First-principles data

Within DFT-LDA, orthorhombic Pca2_1 ZrO2 with Al and Si on 6.25% and 3.12% of the cation sites and compensating V_O on 1.56% of the O sites (fully relaxed (zero stress), one Zr29Al2SiO63 SQS realization, single ferroelectric domain, Voigt axes 1 ∥ long lattice vector and 3 ∥ P counted from fluorite) (remark: not checked against measurements; the polar phase is strongly distorted) is found to have an elastic stiffness constant C44 of 68 GPa, an elastic stiffness constant C55 of 38 GPa and an elastic stiffness constant C66 of 79 GPa.

the reaction RhF6(g) + 3 [AlH(CH3)2]2(g) → Rh(s) + 1/2 Al(CH3)3(g) + 5 Al(CH3)2F(g) + 1/2 Al(CH3)F2(g) + 3 H2(g) was studied in ωB97M(2) with measured sublimation enthalpies (remark: the same calculation in ωB97M-V missed its lab check), where its reaction enthalpy at 298 K equals -16.48 eV.

The O atom (of those within 4 Å) whose 1s level changes most at an O vacancy (charge +2) in a-In–Ga–Zn–O with cation ratio In:Ga:Zn = 3:1:2 was studied in LAK with a full core hole on r2SCAN geometries (remark: such values missed their lab check; a learned potential made the glass; some sites include a lasting rearrangement of the glass), where its O K-edge XAS onset energy averaged over 16 sites (at a cross section of 0.25 Mb, broadened by 1 eV, aligned to the experimental ZnO peak) equals 531.58 eV, its photon energy at which the O K-edge absorption cross-section rises to 0.25 Mb (lowest of 16 sites, 1 eV broadening, calibrated on the experimental ZnO peak) equals 530.40 eV, its highest site-resolved O K-edge NEXAFS onset (16 sites, threshold of 0.25 Mb, spectra broadened by 1 eV and calibrated to the experimental peak of ZnO) equals 532.56 eV, its site-to-site variation in the oxygen K-edge onset (1σ, 16 sites) equals 0.57 eV, its spectral center of mass of the oxygen K-edge XAS within 528–548 eV, after 1 eV broadening and alignment to the measured ZnO peak, mean over 16 sites equals 538.38 eV and its lowest O K-edge XAS centroid among 16 sites (528–548 eV window, 1 eV broadening, aligned to the experimental peak of ZnO) equals 537.77 eV.

An O atom (bonded to 2 Ga and 1 Zn at 1.82 to 1.96 Å) in a-In–Ga–Zn–O with cation ratio In:Ga:Zn = 4:2:3 (pristine, quenched model 4) was studied in r2SCAN with semicore states (remark: such values missed their lab check; a learned potential made the glass), where its electric quadrupole coupling constant C_Q of the O-17 nucleus equals 4.85 MHz.

The etch step (*O)3SiF + HCl(g) + H2O(g) → (*O)2SiClF + *OH + H2O(g) (HCl breaking the Si-O back bond, with H2O as the proton's relay) on hydroxylated α-cristobalite SiO2(101) (4.9 OH/nm², single silanols) (1.63 nm² slab model) was studied in rev-vdW-DF2//r2SCAN+rVV10 (remark: r2SCAN+rVV10 missed its lab check on barriers; a better way to the gas may need less; a lower adsorbed state, with the proton already passed, may exist), where its max(E_later − E_earlier) over all pairs of states on the reaction pathway, desorption included equals 1.90 eV.

Within r2SCAN+rVV10//PBE0-D3(BJ), the gas-phase reaction CH3CHCHN(CH3)CH3 → CH3CHCHNCH3 + CH3 is found to have a ΔrH(298 K) of 238.8 kJ mol⁻¹.

Within CCSD(T)//PBE0-D3(BJ), the gas-phase reaction IrCp(chd) + H2 → IrH(chd) + CpH (chd: 1,3-cyclohexadiene) (remark: not checked against measurements; the saddle lies below the separated products; oxidative addition wasn't searched) is found to have an apparent enthalpy barrier of the single step at 298 K, relative to infinitely separated reactants of 154.3 kJ mol⁻¹.

Within transition-state theory on optB88-vdW//r2SCAN+rVV10, the reaction [C2H3O2]* + Hf(OtBu)4 → OtBu* + [C2H3O2]Hf(OtBu)3* (Hf(OtBu)4 = tetrakis(tert-butoxo)hafnium) at a full inhibitor layer of acetic acid (bound by AcOH + OH* → C2H3O2* + H2O; 6.7 per nm²) on amorphous HfO2 with 6.7 OH/nm² (1.19 nm² slab cell, gas phase at 10 Pa) (remark: not checked against measurements; crowded by its periodic images; from a constrained structure, not a true saddle; one patch of a glass that a learned potential made; other bonds change too; with estimated vibrations) is found to have an Arrhenius activation energy of the reaction from the adsorbed state at 250 °C of 2.15 eV, a log10 k_fwd (k_fwd in s⁻¹, adsorbed reactant) at 250 °C of -7.6 and a lg(rf / s⁻¹) per site, reverse reaction excluded, T = 250 °C of -13.4.